{"formula": "Ga diffusion along the Σ5(310)[001] STGB in fcc Au", "xc": "PBEsol", "remark": "the same calculation in r2SCAN missed its lab check", "energy of the segregated solute minus that at its most stable site in bulk Au [eV]": -0.56}
{"formula": "Si", "case": "Cᵢ center, charge -1, spin 1/2, about Cs symmetry, nucleus: Si with 1 C at 1.80 Å and 3 Si at 2.33 to 2.44 Å, 3.02 Å from the atom with the most spin", "xc": "DD-PBE0 on HSE06 geometries", "atomic spin population (Voronoi partitioning) [electrons]": 0.016}
{"formula": "gas-phase reaction As(OEt)3 + HF → AsF(OEt)2 + EtOH", "xc": "transition-state theory on PBE0-D3(BJ)", "remark": "not checked against measurements; the barrier from the reactants' complex may be much higher", "log10 of the rate per molecule in s⁻¹ at a co-reactant partial pressure of 100 Pa and 200 °C": -2.7, "log10 of the rate per molecule in s⁻¹ at a co-reactant partial pressure of 100 Pa and 300 °C": -1.9, "log10 of the rate per molecule in s⁻¹ at a co-reactant partial pressure of 100 Pa and 400 °C": -1.3}
{"formula": "HCl on Mo(110) precovered with 0.5 ML O in threefold hollow sites, (2×1) cell", "case": "not dissociated, surface concentration 0.89E14 cm-2", "xc": "r2SCAN+rVV10", "remark": "at best metastable, as a reacted form is lower in r2SCAN+rVV10", "minimum Cl-Mo distance between adsorbate Cl and surface Mo [Å]": 2.98, "shortest donor-H-to-acceptor distance in Cl-H···O hydrogen bonds from the adsorbate [Å]": 1.95, "maximum change in Cl–H bond length upon adsorption [Å]": 0.029}
{"formula": "TiN", "sg": "Fm-3m", "case": "in compression along [110], other stresses relaxed", "xc": "PBEsol", "remark": "past the first instability in r2SCAN", "true stress in compression at 20% strain [GPa]": 121.3, "true stress in compression at 22% strain [GPa]": 127.6, "true stress in compression at 24% strain [GPa]": 131.9, "true stress in compression at 25% strain [GPa]": 134.3, "true stress in compression at 26% strain [GPa]": 132.3, "true stress in compression at 26.5% strain [GPa]": 129.1}
{"formula": "tetragonal NbAl₃", "sg": "I4/mmm", "case": "(101)-oriented surface, outer planes as cut: Al/Al/Al/Nb at depths of 0.0/0.9/1.8/2.6 Å, axes: 3.8 × 3.8 × 8.6 Å", "xc": "optB88-vdW//rev-vdW-DF2", "remark": "not checked against measurements", "vacuum work function [eV]": 4.75}
{"formula": "CH3CH2C adsorbed on Ru(10-11)", "xc": "r2SCAN+rVV10//rev-vdW-DF2", "remark": "the same calculation in rev-vdW-DF2 missed its lab check", "E_f (vs. CH₄(g), H₂(g)) [eV]": 1.07}
{"formula": "a-InGaZnO₄", "case": "O atom (bonded to 2 In and 1 Ga; 2.61 Å from the defect) at interstitial H (charge +1; as a hydroxyl; nearest metals Ga at 2.5 Å, In at 2.6 Å, In at 2.8 Å, Zn at 2.8 Å and Ga at 2.8 Å)", "xc": "r²SCAN", "remark": "such values missed their lab check; a learned potential made the glass", "NQCC C_Q for ¹⁷O [MHz]": 5.22, "EFG asymmetry parameter η": 0.29}
{"formula": "antiparallel-stacked SnS₂ bilayer in the AbC AcB configuration", "case": "in-plane lattice strained +2% along both axes, site letters run upward, cations lowercase and anions uppercase", "xc": "LDA", "remark": "not checked against measurements", "vdW gap d_vdW (atomic plane to atomic plane) [Å]": 2.711, "potential step ΔV (upper minus lower vacuum) [mV]": 39.7, "rigid-layer shear mode frequency [cm⁻¹]": 24.7, "rigid-layer breathing mode frequency [cm⁻¹]": 35.6, "⟨φ⟩_top − ⟨φ⟩_bottom (layer averages of the electrostatic potential at the atoms) [mV]": 40.0}
{"formula": "Ti(CH₃CH(CH₂)CH₃)Cl₃(ad) → TiCl₃(ad) + CH₃CH(CH₂)CH₃(ad) on Al₃Ti(110) (Al-terminated)", "xc": "RPBE//rev-vdW-DF2", "remark": "this method puts whole depositions too far uphill", "reaction energy E_rxn, non-interacting separate adsorbates [eV]": -0.08}
{"formula": "GaMe adsorbed on bare Cu(111)", "case": "not dissociated, surface concentration 1.14E14 cm-2", "xc": "r2SCAN+rVV10", "E_def,surf [eV]": 0.01, "E_def(adsorbate) [eV]": 0.05, "interaction energy of adsorbate and substrate frozen in their adsorbed geometries [eV]": -2.86, "non-local dispersion part of the adsorption energy [eV]": -0.26, "ΔZPE of adsorption [eV]": 0.07, "harmonic wavenumber of the highest-frequency adsorbate mode [cm⁻¹]": 3123}
{"formula": "amorphous oxide of indium, gallium and zinc, metal atomic ratio 3:1:2", "xc": "HISS", "remark": "a learned potential made the glass; larger cells give narrower gaps", "computed Eg with tail states [eV]": 3.10}